r2SCAN+rVV10 run on free-standing α-Al2O3(0001) slab (corundum, R-3c) with 7 cation layers, 2×2 periodicity, unpassivated, Y substituted for Al at 1 per 78 Å² cell in cation layer 1 from the surface, orientation indexed to a = 4.8 Å, b = 4.8 Å, c = 13.0 Å (remark: not checked against measurements) finished: mean change on doping in the bond vectors of cation layer 7, counted from the face near the dopants = 0.00 Å